Calculated properties

Calculations on the (010) surface of K2AuAgO4 (Amm2) (4.3 Å film) with DFT-LDA yield an ionisation energy of 3.7 eV.

With r2SCAN+SOC, we obtain for the (10-11) surface of Na2ThAs2 (P-3m1) (6.9 Å film) an ionisation energy of 3.1 eV.

With HSE06 hybrid DFT, we obtain for the tetragonal Mg$_{2}$CdZnO$_{4}$(100) surface (I-42m) (film thickness 11.8 Å) an ionisation energy of 6.9 eV.

With DFT-LDA, we obtain for the monoclinic InGa$_{2}$AlS$_{6}$(001) surface (C2/c) (film thickness 12.4 Å) an ionisation energy of 6.3 eV.

With rev-vdW-DF2, we obtain for a nanosheet of monoclinic Hf$_{2}$Zr$_{3}$S$_{7}$Se$_{3}$ (Cm) (N = 2 layers) (remark: doubtful) an ionisation energy of 6.2 eV.

Calculations on the triclinic ordered In$_{0.5}$Al$_{0.5}$Se(100) surface (P-1) (film thickness 9.9 Å) with HISS yield an ionisation energy of 5.4 eV.

Calculations on the (010) surface of In2HfSiO7 (Cm) (13.2 Å film) with DFT (PBEsol) yield an ionisation energy of 6.9 eV.

Calculations on a nanosheet of triclinic Bi$_{4}$Sb$_{2}$S$_{2}$Te$_{7}$ (P1) (1 ML) with HSE06+D3(BJ) (remark: doubtful) yield an ionisation energy of 5.8 eV.